Computed values

WMoS2Te2 (P3m1, #156), neutral Te vacancy (V_Te) (next to 3 Mo), 24-atom cell by LDA -> net spin moment of the cell 0.006 μB, largest spin moment on one atom 0.002 μB
zinc-blende GaAs (F-43m), neutral Ga-on-As antisite, 32-atom cell by GGA-PBEsol (remark: doubtful: the moment doesn't fit the electron count, so bands are partly filled on this k-mesh) -> net spin moment of the cell 0.889 μB, largest spin moment on one atom 0.091 μB
Hf2Rb2O5 (P4/mmm, #123), neutral Hf vacancy (V_Hf), 36-atom cell by GGA-PBEsol (remark: doubtful: the moment doesn't fit the electron count, so bands are partly filled on this k-mesh) -> net spin moment of the cell 3.778 μB, largest spin moment on one atom 0.460 μB
tausonite (TiSrO3), vanadium substituting for Ti, 25% V by PBE+U -> net spin moment of the cell 1 μB, largest spin moment on one atom 0.920 μB
ordered W0.5Mo0.5O3 (P2_1/m, #11), N substituting for O (N_O) (site 6 of 6), 8.33% N by B3LYP -> net spin moment of the cell 1 μB, largest spin moment on one atom 0.598 μB
SrBa5O6 (C2/m, #12), Rb substituting for Ba (Rb_Ba) (site 1 of 3), 1 in 10 by GGA-PBE (remark: doubtful: the moment doesn't fit the electron count, so bands are partly filled on this k-mesh) -> net spin moment of the cell 0.697 μB, largest spin moment on one atom 0.109 μB
FeVSb (F-43m, #216), neutral Fe vacancy (Vac_Fe), 24-atom cell by GGA-PBE -> net spin moment of the cell 2.006 μB, largest spin moment on one atom 0.794 μB
ordered In0.2Al0.8Sb (Cm, #8), neutral Al vacancy (V_Al) (site 2 of 4), 30-atom cell by GGA-PBE (remark: doubtful) -> net spin moment of the cell 0.979 μB
wurtzite ZnTe (P6_3mc, #186), Bi substituting for Te (Bi_Te), 1 in 18 by HSE (remark: doubtful) -> net spin moment of the cell 1 μB
SbAlSe3 (P3m1, #156), neutral Al vacancy (V_Al), 35-atom cell by PBE+D3(BJ) (remark: doubtful: the moment doesn't fit the electron count, so bands are partly filled on this k-mesh) -> net spin moment of the cell 0.753 μB, largest spin moment on one atom 0.035 μB
wurtzite CdSe, neutral Cd vacancy (V_Cd), 36-atom cell by PBE+D3 (remark: doubtful) -> net spin moment of the cell 0.499 μB, largest spin moment on one atom 0.099 μB
Sn2MgO3 (P2_1/m, #11), Au substituting for Mg (Au_Mg), 1 in 4 by LAK -> net spin moment of the cell 1 μB, largest spin moment on one atom 0.507 μB